Computed values

| crystal | symmetry | experiment | method | result |
|---|---|---|---|---|
| GaSn₂Br₅ | P1̄ | - | HSE06 hybrid DFT | calculated smallest direct gap 3.16 eV |
| K₂MoO₄ (dipotassium molybdate) | C2/m | - | r2SCAN meta-GGA | calculated smallest direct gap 4.94 eV |
| NaSH (sodium hydrogen sulfide) | P4mm | - | HSE06 hybrid DFT | calculated smallest direct gap 3.83 eV |
| NbI2Cl3 | P21 | - | HSE06 hybrid DFT | calculated smallest direct gap 2.47 eV |
| β-KBiP₂Se₆ | - | - | HSE06 hybrid DFT | calculated smallest direct gap 2.64 eV |
| Li₁₁Ta₃O₉F₄ | Cm | - | HSE06 hybrid DFT | calculated smallest direct gap 2.88 eV |
| PbAl₃Te₄ | P3̄m1 | - | r²SCAN+rVV10 | calculated smallest direct gap 0.93 eV |
| Na₄Cu₂OTe₂ | I4/mmm | - | HSE06 hybrid DFT | calculated smallest direct gap 0.70 eV |
| KClF | I4/mmm | - | HSE06 hybrid DFT | calculated smallest direct gap 4.63 eV; density 2.26 g/cm^3; energy relative to competing phases -2 meV atom⁻¹ |
| Pb₂GeCl₆ | P2₁2₁2₁ | - | HSE06 hybrid DFT | calculated smallest direct gap 4.52 eV |
| ZnC₂PH₆Cl | Cmc2₁ | - | HSE06 hybrid DFT | calculated smallest direct gap 3.91 eV |
| NbSCl | R3m | - | HSE06 hybrid DFT | calculated smallest direct gap 1.64 eV |
| CsSCN (cesium thiocyanate) | Pnma | - | HSE06 hybrid DFT | calculated smallest direct gap 5.52 eV |
| HfGe₂O₆ | R3 | - | HSE06 hybrid DFT | calculated smallest direct gap 6.20 eV |
| spinel-type lithium molybdate | - | - | HSE06 hybrid DFT | calculated smallest direct gap 5.49 eV |
| AgI (silver iodide) | P6̄m2 | AgI (wurtzite, P63mc): band gap = 2.8 eV (300 K) | HSE06 hybrid DFT | calculated smallest direct gap 2.04 eV |